Relaxed structures from a DFT study of an O vacancy near the interface of amorphous Al2O3 on monolayer MoS2

They can include metastable forms and reference structures, such as a clean host or a free molecule. Learned potentials proposed many of the starting structures, and made any amorphous part.

A reaction's end (Al60H10Mo16O93S32, charge +2), relaxed in HSE06+D3(BJ):
211
Lattice="12.6898 0 0 0 10.9897 0 0 0 19.6064" pbc="T T T"
S 3.549 1.754 1.532
S 6.712 1.752 1.525
S 9.884 1.75 1.534
S 1.948 4.502 1.55
S 5.126 4.5 1.53
S 8.295 4.498 1.521
S 11.477 4.501 1.527
S 0.371 7.249 1.527
S 3.549 7.237 1.537
S 6.707 7.243 1.536
S 9.876 7.253 1.525
S 5.132 9.987 1.535
S 8.294 9.991 1.53
S 11.449 9.993 1.547
S 0.345 1.764 1.596
S 1.972 9.985 1.558
Mo 1.964 0.844 3.074
Mo 5.131 0.834 3.067
Mo 8.293 0.834 3.065
Mo 11.46 0.828 3.087
Mo 0.362 3.602 3.098
Mo 3.545 3.583 3.075
Mo 6.713 3.583 3.067
Mo 9.885 3.593 3.064
Mo 1.957 6.336 3.075
Mo 5.128 6.322 3.08
Mo 8.296 6.325 3.062
Mo 11.469 6.335 3.056
Mo 0.353 9.074 3.071
Mo 3.558 9.063 3.077
Mo 6.717 9.076 3.075
Mo 9.877 9.081 3.076
S 3.553 1.748 4.599
S 0.369 1.754 4.619
S 6.712 1.753 4.606
S 9.875 1.763 4.597
S 1.962 4.511 4.617
S 5.132 4.489 4.613
S 8.299 4.498 4.605
S 11.457 4.525 4.599
S 0.36 7.244 4.608
S 3.544 7.238 4.619
S 6.722 7.242 4.613
S 9.878 7.246 4.594
S 1.952 9.983 4.576
S 5.134 9.996 4.612
S 8.295 9.997 4.614
S 11.465 9.989 4.615
H 2.089 10.654 6.576
H 8.852 1.463 6.941
H 8.131 7.299 6.871
H 11.155 6.507 7.101
H 3.289 2.311 7.317
O 11.463 3.371 7.318
O 2.323 2.645 7.36
H 10.752 5.938 7.393
O 2.298 10.907 7.489
O 10.754 9.04 7.651
O 12.379 0.588 7.84
O 9.349 1.412 7.758
O 4.772 2.072 7.798
O 8.384 7.133 7.79
O 0.897 8.779 7.897
Al 11.082 1.845 7.996
O 4.039 4.854 8.033
O 6.772 4.578 8.065
O 1.105 5.339 8.076
Al 1.354 1.332 8.215
Al 2.458 4.127 8.346
Al 12.18 9.808 8.256
Al 5.402 3.596 8.425
Al 12.401 4.226 8.448
O 2.919 7.573 8.431
Al 9.897 7.844 8.413
O 4.59 9.914 8.439
Al 1.177 7.119 8.49
Al 2.667 9.426 8.511
O 5.729 7.183 8.613
Al 5.221 0.643 8.704
Al 7.165 6.086 8.71
Al 4.16 6.412 8.826
O 6.88 1.073 9.143
O 0.558 2.811 9.182
Al 8.622 1.369 9.437
Al 5.589 8.77 9.393
O 2.281 1.132 9.7
O 10.701 1.877 9.756
O 11.612 4.649 9.932
O 10.143 7.125 9.912
O 2.766 3.84 10.045
O 0.221 7.228 9.952
O 12.087 9.884 10.038
O 5.357 3.411 10.218
O 2.174 9.673 10.237
O 9.348 10.898 10.169
O 6.955 9.321 10.269
O 7.635 6.181 10.402
O 4.854 0.597 10.479
O 3.846 6.136 10.543
Al 1.765 2.549 10.63
O 8.065 2.506 10.69
Al 11.088 0.182 10.798
Al 11.763 2.949 10.811
Al 11.576 6.239 10.775
Al 6.254 1.895 10.902
O 4.673 8.586 10.872
Al 0.605 8.778 10.931
Al 3.142 0.182 10.955
Al 4.105 4.432 11.142
Al 8.251 10.038 11.206
O 12.45 1.205 11.377
Al 8.973 7.077 11.434
Al 3.499 7.535 11.638
O 0.602 3.291 11.797
Al 5.635 9.923 11.8
Al 6.877 5.575 11.878
O 9.238 8.761 11.895
O 7.048 0.145 12.022
O 1.808 7.853 12.05
O 2.578 1.657 12.09
Al 8.843 3.069 12.135
O 10.583 3.393 12.11
O 10.272 6.091 12.077
O 12.609 5.665 12.255
O 12.121 8.379 12.328
O 5.347 4.954 12.375
O 3.926 10.363 12.395
O 10.594 10.766 12.513
O 2.951 4.29 12.594
O 5.877 2.254 12.652
O 7.727 4.266 12.725
O 7.799 6.745 12.826
Al 0.729 1.58 12.859
Al 1.069 4.418 13.11
Al 10.98 4.854 13.123
Al 0.547 7.107 13.131
Al 10.656 9.082 13.149
O 8.809 1.737 13.242
O 6.227 8.976 13.193
O 4.071 7.114 13.275
Al 3.226 2.675 13.643
O 1.38 0.008 13.651
Al 10.326 1.013 13.715
Al 7.079 1.208 13.663
Al 6.073 3.769 13.775
Al 3.122 10.767 13.843
Al 3.522 5.534 13.967
O 12.008 1.522 14.073
O 1.487 2.825 14.115
O 1.68 5.843 14.075
Al 8.14 5.656 14.177
Al 4.948 8.338 14.19
O 12.232 4.325 14.319
O 9.67 4.742 14.334
O 4.316 3.85 14.546
O 9.485 8.561 14.521
O 3.736 1.224 14.618
O 12.209 7.102 14.651
O 6.581 5.198 14.833
Al 7.522 9.097 14.796
O 11.71 9.697 14.806
O 6.978 10.847 14.82
O 6.869 2.557 14.856
O 3.664 9.44 14.885
Al 0.263 10.909 15.014
O 9.812 0.393 15.229
Al 12.588 2.785 15.388
O 6.065 8.211 15.515
Al 0.043 5.603 15.698
O 3.789 5.954 15.704
O 8.467 6.488 15.788
Al 10.081 7.121 15.846
Al 12.582 8.319 15.955
Al 9.899 4.318 16.073
O 1.172 9.571 16.061
Al 10.056 9.778 16.052
O 0.526 1.229 16.208
O 10.809 2.792 16.236
Al 4.112 1.36 16.366
Al 4.3 4.371 16.434
O 11.007 5.662 16.404
O 0.663 4.071 16.499
Al 2.889 9.479 16.466
O 8.284 9.578 16.451
Al 7.001 2.698 16.62
Al 7.059 5.434 16.627
O 1.013 6.927 16.637
Al 9.861 1.365 16.695
Al 7.093 10.961 16.668
O 3.326 2.874 16.765
O 8.323 4.072 16.807
O 10.96 8.336 16.757
O 5.749 1.243 16.887
Al 2.724 6.592 16.981
O 5.869 4.03 17.061
O 3.022 0.132 17.16
O 8.172 1.393 17.155
Al 5.594 8.036 17.201
O 3.657 8.12 17.3
O 10.599 10.954 17.48
Al 1.386 0.732 17.638
Al 1.984 3.699 17.561
O 6.3 6.593 17.693
O 5.994 9.73 17.717
O 2.948 5.105 17.877
H 11.376 10.804 18.049
H 5.481 10.166 18.402
O 1.527 2.294 18.549
O 0.361 10.725 18.583
H 0.652 10.083 19.226
H 0.958 2.298 19.338
